Calculated properties

compound	system	functional	remark	¹⁷O QCC (C_Q) [MHz]	asymmetry parameter of the nuclear quadrupole interaction
InGaZnO₄ with an amorphous structure	O atom (bonded to 2 In and 2 Zn; 3.53 Å from the defect) at interstitial H (charge -1; as a hydroxyl; nearest metals Zn at 2.3 Å, In at 2.4 Å, Zn at 2.4 Å, Zn at 2.5 Å and Zn at 2.8 Å)	r2SCAN	such values missed their lab check; a learned potential made the glass; it may ionize in a larger cell; metals trap two of the electrons, and in HSE06 such forms are almost never as stable as charge +1; includes a lasting rearrangement of the glass	-2.73	0.83